DFT (PBEsol) gives tetragonal ScHfCu4 (P4/mmm) a Voigt-Reuss-Hill Poisson ratio ν_VRH of 0.337.